Computed values

| crystal | system | theory | remark | ¹⁷O quadrupole coupling constant (C_Q) [MHz] |
|---|---|---|---|---|
| amorphous InGaZnO4 (cooled at 3 K/ps) | O atom (bonded to 3 In and 1 Zn; 3.27 Å from the defect) at interstitial H (charge -1; as H on metal; nearest metals Zn at 1.6 Å, In at 1.8 Å, In at 3.4 Å, In at 3.4 Å and Zn at 3.4 Å) | LAK on r2SCAN geometries | such values missed their lab check; a learned potential made the glass; usually not the lowest form at this charge; includes a lasting rearrangement of the glass | 1.90 |